Within r2SCAN meta-GGA, MoB₂O₆ (space group P1) is found to have a formation energy from the elements of -2.28 eV/atom.
Mn₂NiGe (space group I4/mmm) was studied in r2SCAN meta-GGA, where its shear modulus equals 64 GPa and its modulus of elasticity in tension equals 161 GPa.
Within the RPA on formation and cohesion (on r2SCAN's orbitals), MnHfF₆ (space group Fm-3m) (remark: from α-Mn) is found to have a formation energy from exact exchange plus RPA correlation (EXX+RPA) of -3.55 eV/atom.
Within r2SCAN meta-GGA, ZrNbAl (space group Pmmm) (without spin polarization) is found to have a formation energy from the elements of -0.37 eV/atom.
Ba₂La₂Ti₄H₃O₉ (space group P6₃/mmc) was studied in r2SCAN meta-GGA, where its largest atom-resolved magnetic moment equals 0.46 μB, its μ0M equals 0.05 T and its unsigned degree of spin polarisation at EF equals 76 %.
the TaNb₄Fe₄Si₄ (210) surface (space group I4/m) was studied in r2SCAN meta-GGA, where its γ_surf equals 2.70 J/m².
the TiNb₄Te₈ (0001) surface (space group P6₃/mmc) was studied in r2SCAN+rVV10, where its γ_surf equals 0.66 J/m².
Within r2SCAN+U, Mn₂Fe₄O₃(PO₄)₃ (space group C2/c) is found to have a net spin moment of 0.00 Bohr magnetons per atom.
Cu4CrTiO6 (space group Cm) was studied in r2SCAN+U, where its shear modulus equals 41 GPa and its modulus of elasticity in tension equals 112 GPa.
Within r2SCAN+rVV10, RhAu₃Sb₂ (space group R-3m) is found to have a net spin moment of 0.00 Bohr magnetons per atom.
Within r2SCAN meta-GGA, K₅BaNb₆O₁₈ (space group P4/mmm) is found to have a formation energy from the elements of -2.85 eV/atom.
Within r2SCAN+rVV10, MnVSe₃F (space group C2/m) is found to have a formation energy from the elements of -1.31 eV/atom.